| crystal | space group | case | theory | theoretical Eg [eV] |
|---|---|---|---|---|
| Ag2SnPbTe4 | Fmm2 | fixed Ag2SnGeTe4 cell | r²SCAN | 0.34 |